Calculated properties

Formula	Symmetry	Case	Method	Remark	Result
orthorhombic ZnSiN2	Pna21	Ru substituting for Zn, 12.5% Ru	BEEF-vdW	-	net spin magnetisation per cell 2 μ_B; maximum atom-resolved spin moment 1.369 μ_B
Sn2TiO4	P42/mbc	Br substituting for O (next to 1 Sn and 2 Ti), 1 in 16	HSE06	-	c 6.013 Å; mean dopant-site bond length (CN = 3) 2.766 Å; relative change in volume per atom 6.119 %
BaSrCoVO6	F-43m	-	HSE06	doubtful: it includes the strain energy of another functional's geometry	formation energy per atom -2.39 eV atom⁻¹
Cd2OS	Pnma	-	r²SCAN	-	lattice parameter a 5.914 Å; b 3.707 Å; c 13.82 Å
intermetallic Ba₂Zn₇Al	No. 115	-	v2-sregTM	-	DOS within ~0.4 eV of EF 0.610 states/eV per atom
intermetallic MnRh	No. 221	neutral missing Rh atom, 32-atom cell	r²SCAN	-	DOS within ~0.4 eV of EF 0.776 states/eV per atom; spin polarization P close to the Fermi level 55.60 %; net spin magnetisation per cell 65.78 μ_B; maximum atom-resolved spin moment 3.698 μ_B
intermetallic La₄Ir₂Rh	No. 12	-	PET-OMat-S (machine-learned potential)	-	bulk elastic modulus 54 GPa
NaLiH₂S₂	No. 5	neutral antisite Na on the Li sublattice, 24-atom cell	HSE06	-	calculated widest band gap in the vicinity of the Fermi level 4.465 eV; calculated occupied-unoccupied gap 4.465 eV
Sn3S4Se2	R3	-	rVV10	-	calculated VBM–CBM gap 0.67 eV
HfNb₂WN₄ (hafnium niobium tungsten nitride)	No. 187	(11-20) surface plane, 7.4 Å film	r2SCAN+SOC	doubtful: it includes the strain energy of another functional's geometry	E_surf 2.22 J/m^2
CsAlSe₂ (cesium aluminum selenide)	No. 40	(110) surface plane, 8.3 Å film	HSE06	-	IP 5.60 eV
NpN (neptunium nitride)	No. 225	substitutional Hf on the Np site, 1 in 16	MACE-MPA-0 (machine-learned potential)	-	energy of substitution -1.37 eV
Al₃BN₂P₂	No. 156	neutral H interstitial defect, 32-atom cell	r2SCAN-L	-	DOS within ~0.4 eV of EF 0.057 states/eV per atom
La₁₀Sn₄O₃ (lanthanum tin oxide)	No. 139	neutral interstitial La, 34-atom cell	r2SCAN+SOC	-	DOS within ~0.4 eV of EF 0.814 states/eV per atom
intermetallic Mn₃Fe₃PtNi	No. 99	-	r²SCAN	-	DOS within ~0.4 eV of EF 0.646 states/eV per atom; spin polarization P close to the Fermi level -55.31 %; maximum atom-resolved spin moment 3.767 μ_B
MgGaSnN₃ (magnesium gallium tin nitride)	No. 9	neutral antisite Mg on the Sn sublattice, 36-atom cell	r2SCANh	-	calculated widest band gap in the vicinity of the Fermi level 1.238 eV; calculated occupied-unoccupied gap 0.811 eV; net spin magnetisation per cell 2 μ_B; maximum atom-resolved spin moment 0.650 μ_B
NbAs₂ (niobium arsenide)	No. 12	substitutional Fe on the As site (8-fold site), 1 in 24	TM	doubtful: it includes the strain energy of another functional's geometry	energy of substitution 2.91 eV
Hf₂Se₃Te	No. 6	substitutional Bi on the Se site (site 2 of 3), 1 in 12	HSE06+D3(BJ)	-	calculated occupied-unoccupied gap 0.000 eV
intermetallic ZrAg₄	-	(001) slab, about 14 Å thick ({110} on the underlying cubic axes)	PBEsol	-	calculated VBM–CBM gap 0.00 eV
Mg2CdY3PtCu2	Amm2	-	r²SCAN	-	average nearest-neighbor distance around Cd (CN = 12) 3.107 Å
Ge2Se3	R-3m	P substituting for Se (6-fold site), 1 in 21	r2SCAN+rVV10	-	lattice parameter a 3.703 Å; c 27.67 Å; mean dopant-site bond length (CN = 6) 2.613 Å; relative change in volume per atom -1.046 %
ScHfTi₂Sb₂ (scandium hafnium titanium antimonide)	No. 107	(100) surface plane, 5.9 Å film	r2SCAN+SOC	-	electron work function 3.83 eV
intermetallic Ta₅W₆Mo	No. 71	-	PBEsol	-	formation energy per atom -0.10 eV atom⁻¹
Sr₃Nb₂O₇ (strontium niobium oxide)	No. 139	-	r2SCAN+D3(BJ)-ATM	-	DOS within ~0.4 eV of EF 0.229 states/eV per atom